Formula; Symmetry; System; Functional; Theoretical bandgap [eV]
ordered Mg0.8Zn0.2S0.4Se0.6; Imm2, No. 44; +1.5% biaxial strain in the (001) plane; DFT-HSE06; 3.58